First-principles data

## gaseous FeCl(CO)2, name: dicarbonylchloroiron
ωB97M-V//ωB97X-D3(BJ) results
remark: a ground state's spin is unsure
Fe(3d) character of the hole left by vertical ionisation: 61 %
C(2p) character of the hole left by vertical ionisation: 16 %
O(2p) character of the hole left by vertical ionisation: 11 %
Cl(3p) character of the hole left by vertical ionisation: 6 %
RMS radius of the orbital vacated by vertical ionization: 1.6 Å

## Si DB backed by three O atoms near the Si₀.₇₅Ge₀.₂₅(001)/SiO₂ interface, Si₀.₇₅Ge₀.₂₅ strained to Si, 3.6 Å into the amorphous SiO2 from interface 2, total charge 0, reaction: Si-H + H2O → Si-OH + H2
HISS results
remark: one path at one site in one model; an end point may not be fully relaxed; the path dips below its start; the products have a lower arrangement; not checked against measurements
energy difference between final and initial states, E_f − E_i: -0.42 eV